{"formula": "AuNiBi2", "sg": "P-3m1", "case": "neutral Bi-on-Ni antisite, 36-atom cell", "xc": "LDA", "density of states within about 0.4 eV of the Fermi energy [states/eV per atom]": 0.458}
{"formula": "orthorhombic La438 (La4Ni3O8)", "sg": "Fmmm", "case": "aluminum replacing nickel (Al_{Ni}) (site 1 of 2), 1 of 6 replaced", "xc": "HSE06", "density of states within about 0.4 eV of the Fermi energy [states/eV per atom]": 0.026, "spin polarisation of the electronic states near the Fermi level [%]": 62.34, "total spin moment per cell [μ_B]": 4.996, "max. atomic spin moment ms [μ_B]": 1.168}
{"formula": "hexagonal Sc5 Si3", "sg": "P63/mcm", "case": "gadolinium replacing scandium (Gd_{Sc}) (8-fold site), 1 of 20 replaced", "xc": "PBEsol+SOC", "density of states within about 0.4 eV of the Fermi energy [states/eV per atom]": 0.700, "total spin moment per cell [μ_B]": 7.316, "max. atomic spin moment ms [μ_B]": 6.810, "highest atom-resolved orbital moment mL in absolute value [μ_B]": 0.019}
{"formula": "Au3In", "sg": "Pm-3m", "case": "neutral Au interstitial, 32-atom cell", "xc": "PBEsol", "density of states within about 0.4 eV of the Fermi energy [states/eV per atom]": 0.294}